Computed values

[rev-vdW-DF2] BuOH adsorbed on bare Cu(111), coverage 1.14 per nm², intact: shortest O(adsorbate)-Cu(surface) bond length = 2.23 Å
[r2SCAN+rVV10] Si(nPr)(OMe)3 adsorbed on bare Cu2O(111), coverage 0.81 per nm², intact: shortest O(adsorbate)-Cu(surface) bond length = 1.90 Å, shortest Si(adsorbate)-O(surface) bond length = 1.71 Å, maximum change in Si–O bond length upon adsorption = 0.270 Å, maximum change in Si–C bond length upon adsorption = 0.023 Å, maximum change in C–O bond length upon adsorption = 0.013 Å